Calculated properties

With hybrid DFT (HSE06), we obtain for the complex formed by barium on the hafnium site and the oxygen vacancy in monoclinic HfO2 (O site type: 3 × Hf at mean 2.08 Å, spin polarization 0 μB at q = 0 and 1 μB at q = -1) (remark: from an extrapolated curve; such values missed their lab check) an E_rel (q = -1, from the q = 0 geometry) of 1.36 eV and a dimensionless Huang–Rhys coupling constant S for the defect relaxing in charge state -1 from its charge 0 geometry of 47. With transition-state theory on r²SCAN+rVV10, we obtain for the ligand transfer F* + SiHCl3 → Cl* + SiHFCl2, which hands Cl to a top Li atom (originally bonded to 5 F) on LiF(100) (1.18 nm² cell) (remark: this method missed its lab check on barriers; the saddle may be that of another motion) a base-10 logarithm of the forward rate per unoccupied site in s⁻¹, from the gas at 1 Torr, 150 °C of -5.2, a base-10 logarithm of the forward rate per unoccupied site in s⁻¹, from the gas at 1 Torr, 250 °C of -4.0, a base-10 logarithm of the forward rate per unoccupied site in s⁻¹, from the gas at 1 Torr, 350 °C of -3.2, a lg(k/s⁻¹) at 150 °C, reactant already adsorbed of 2.1, a lg(k/s⁻¹) at 250 °C, reactant already adsorbed of 4.0 and a lg(k/s⁻¹) at 350 °C, reactant already adsorbed of 5.2. Calculations on iridium on the titanium site in tetragonal PbTiO3 (Δμi = 0 for all elements, relative to the elemental phases) with r²SCAN with HSE06 band edges (remark: not checked against measurements) yield a formation energy for EF in the middle of the band gap of 8.60 eV and an equilibrium charge state for a mid-gap Fermi level of -1 e. With optB88-vdW//rev-vdW-DF2, we obtain for the reaction AlH(CH3)2* → AlH(CH3)* + CH3* on Al-terminated Al3Ti(110) precovered with 8.6 Br per nm² (1.4 nm² cell) (remark: the same calculation in rev-vdW-DF2 missed its lab check on clean surfaces' barriers; the layer has a lower arrangement that the search missed; the barrier may be far too high, as the path may not begin at the reactant's lowest pose; the surface itself rearranges; counts from the reactant's rearranged layer; may include a further rebuilding of the surface; only an estimate, as no saddle converged) a saddle-point energy with respect to the gaseous reactant of 0.44 eV. With r²SCAN+rVV10, we obtain for the etch step *GaF2 + F2(g) → *GaF2-F + F (on 1 P), where F is shared with Ga (F2 splitting its F-F bond; once the site has reacted with 2 F2) on bare GaP(110) (1.25 nm² cell) (remark: a surface atom is also pulled from its site) a ΔE_ZPE for forming the product from the separated reactants of 0.05 eV. With PBEsol ΔSCF on r²SCAN+rVV10 geometries, we obtain for a C atom (in C9H24HfN3; bonded to 3 H and N; one of 3 alike) of the adsorbed product of the step Ge-H* + Hf(NEtMe)4 → Ge-Hf(NEtMe)3* + HNEtMe on Ge(100)-(2×1):H with H–Ge–Ge–H dimers (coverage 0.78 × 10¹⁴ cm⁻²) (remark: not checked against measurements; the product may have lower forms) a core-level C 1s binding-energy shift relative to C bonded to 3 H and N in gaseous Hf(NEtMe)4, a mean over 4 such atoms of -0.70 eV. Calculations on an In atom (with a share of the trapped electrons; neighbours O at 2.09, 2.14 and 2.19 Å; nearest metal Ga at 3.04 Å; 4.76 Å from the defect) at an O vacancy holding one H (charge -1; as H on metal; the missing O was bonded to 1 In and 2 Zn; nearest metals Zn at 1.8 Å, Zn at 2.0 Å, In at 2.1 Å, In at 3.3 Å and Ga at 3.4 Å) in In-Ga-Zn oxide (amorphous, 3:1:2 metal atomic ratio) with LAK on r²SCAN geometries (remark: such values missed their lab check, which had only other elements; a learned potential made the glass; it may ionize in a larger cell; metals trap two of the electrons, and in HSE06 such forms are almost never as stable as charge +1) yield a ¹¹⁵In nuclear quadrupole coupling constant (C_Q) of -287 MHz and a quadrupolar asymmetry parameter ηQ of 0.53. Calculations on an N atom (in Cl3H2NW; bonded to 2 H and W) of the adsorbed product of the step O-WCl4* + NH3 → O-WCl3(NH2)* + HCl (earlier: WCl5 binds at O-H and loses Cl as HCl) on α-cristobalite SiO2(101) with 4.9 single silanols per nm² (coverage 0.61 per nm²) with HSE06 ΔSCF on r²SCAN+rVV10 geometries (remark: not checked against measurements; the product may have lower forms) yield a XPS chemical shift of N 1s vs. N bonded to 3 H in NH3(g) of -1.06 eV. With r²SCAN with HSE06 band edges, we obtain for gadolinium on the zirconium site in monoclinic ZrO2 (growth conditions chosen to minimise the dopant's formation energy, chemical potentials of -7.91 eV (Gd) and -9.04 eV (Zr) referenced to the elements) (remark: the guest's 4f shell is frozen; not checked against measurements) a formation energy in the +1 charge state with the Fermi level at the valence band maximum of 1.22 eV. With DFT (r2SCAN), we obtain for an In atom (neighbours O at 2.08, 2.09, 2.14 and 2.15 Å; nearest metal Ga at 3.04 Å; 1.94 Å from the defect) at an O vacancy with one H 3.3 Å away (charge 0; as H on metal; the missing O was bonded to 1 Ga and 3 Zn; the metals nearest to the vacant site are Ga at 1.7 Å, In at 1.9 Å, Zn at 2.2 Å, Ga at 3.3 Å and In at 3.8 Å) in In-Ga-Zn oxide (amorphous, 3:2:1 metal atomic ratio) (remark: not checked against measurements; a learned potential made the glass; this method's Ga and In couplings were 30 to 70% too small in two measured radicals; the isotropic part lacks core polarization; this form is never the stable one in HSE06) a ¹¹⁵In isotropic hyperfine coupling constant of 1551 MHz, a ¹¹⁵In hyperfine coupling tensor principal component (smallest in magnitude) of 1491 MHz, an intermediate-magnitude principal value of the ¹¹⁵In hyperfine tensor of 1497 MHz and a principal value of A(¹¹⁵In) with the largest magnitude of 1665 MHz. Calculations on the gas-phase protolysis Ta(CH3)3Cl2 + HBr → Ta(CH3)2BrCl2 + CH4 with CCSD(T)//ωB97X-D3(BJ) (remark: the same calculation in ωB97M-V missed its lab check on activation energies; its basis overbinds saddles with such heavy atoms, so the barrier is probably too low) yield an enthalpic barrier at 298 K from infinitely separated reactants along the singlet reaction path of 21.8 kJ mol⁻¹. With LAK on r²SCAN geometries, we obtain for an O atom (bonded to 3 Ga; 3.49 Å from the defect) at an O vacancy holding one H (charge +1; as H on metal; the missing O was bonded to 3 Ga; nearest metals Ga at 1.6 Å, Ga at 2.8 Å, Ga at 3.0 Å, Ga at 3.1 Å and Ga at 3.3 Å) in amorphous Ga2O3 (remark: such values missed their lab check; a learned potential made the glass) an electric quadrupole coupling constant C_Q of the O-17 nucleus of 4.39 MHz. Calculations on the aqueous cleavage of the Zr-O bond of Zr(OH)3-OZr(OH)3 (a cluster model of ZrO2) by H3PO4 (6 further explicit waters, etchant at 1 mol/L, a path on which the metal first binds the new group) with PBE0-D3(BJ)/SMD//B3LYP-D4 (remark: this method missed its lab check; the change with temperature is unreliable; the metal has fewer neighbors than in many solids, so may react far more easily than its film; the metal may hold too few waters; ωB97M-V's barriers on metals are below measured ones; forms with a further bridge, which can be much lower, were left out) yield a log10 of the Eyring rate constant per bond (s⁻¹) at 80 °C and 1 M etchant of 4.6 and a log10 of the Eyring rate constant per bond (s⁻¹) at 160 °C and 1 M etchant of 6.0. Calculations on the close-packed B-type step (triangular microfacet) on the (111) surface of Co [Fm-3m, #225] (vicinal model: unreconstructed (775), single-height steps, terrace width = 13.4 Å) with DFT (PBEsol) (remark: the same calculation in r2SCAN+rVV10 missed its lab check) yield an energy to form one repeat length of step edge of 468 meV and a step line energy of 191.1 meV/Å. With ωB97M-V//ωB97X-D3(BJ), we obtain for the gas-phase protolysis RhCp(CO)2 + CH3SH → Rh(CH3S)(CO)2 + CpH (remark: this method missed its lab check on activation energies; the saddle lies below the separated products; part of the path wasn't followed, so the barrier may be higher) an enthalpic barrier at 298 K from infinitely separated reactants along the singlet reaction path of 76.3 kJ mol⁻¹. Calculations on the band of the Ga-O stretch of O bonded to Ga and Si (mixed with the symmetric Si-C stretch of CH3 bonded to Si; Si-O stretch of O bonded to Ga and Si; one mode per cell) at the reacting site before the step O-H* + O-SiMe2(NMe2)* → (O)2SiMe2* + HNMe2 (earlier: SiMe2(NMe2)2 binds at O-H and loses NMe2 as HNMe2) on a-InGaZnO4 surface at a coverage of 6.9 OH/nm² (computational cell 1.2 nm² in area) with rev-vdW-DF2 (remark: one small patch, and a learned potential made the glass) yield a d_avg of the bonds involved in the stretching mode of 1.813 angstrom.